Simulation summary

4H-SiC in P63mc, Ca on C's site, 4H polytype, hexagonal (h) C site, charge +2, Ca relaxed off the site, no free-carrier scattering, 1e20 defects/cm³, averaged over directions | PBEsol (partly with r²SCAN force constants) + T-matrix and Boltzmann transport (remark: the same calculation in r2SCAN missed its lab check on dopants that give free carriers; the defect's scattering is probably a little low; may not be converged in the phonon mesh; rough, as its electronic state depends on the k-points) | lattice thermal conductivity suppression (1 − κ$_L$/κ$_L$,0) at room temperature 68 % | additional thermal resistivity at room temperature 5.1 m K/kW
cubic AlSb, interstitial Si atom, q = +2, defect density 1×10²⁰ cm⁻³, without phonon-carrier scattering | PBEsol (partly with r²SCAN force constants) + T-matrix and Boltzmann transport (remark: the same calculation in r2SCAN missed its lab check on dopants that give free carriers; the defect's scattering is probably a little low) | lattice thermal conductivity suppression (1 − κ$_L$/κ$_L$,0) at room temperature 42 % | additional thermal resistivity at room temperature 18 m K/kW
sphalerite ZnSe, C substituting for Zn, neutral defects at 1e20 cm⁻³ | r²SCAN + T-matrix and Boltzmann transport (remark: this method missed its lab check) | lattice thermal conductivity suppression (1 − κ$_L$/κ$_L$,0) at room temperature 44 % | additional thermal resistivity at room temperature 44 m K/kW
bixbyite In$_2$O$_3$, Mo substituting for In, In site of C2 symmetry, charge state +2, 1 unpaired electrons, carrier scattering excluded, 1×10^20 cm^-3 defects | r²SCAN + T-matrix and Boltzmann transport (remark: this method missed its lab check on dopants that give free carriers; the defect's scattering is probably a little low; leaves out scattering by the defect's spin or reorientation) | lattice thermal conductivity suppression (1 − κ$_L$/κ$_L$,0) at room temperature 10 % | additional thermal resistivity at room temperature 8.3 m K/kW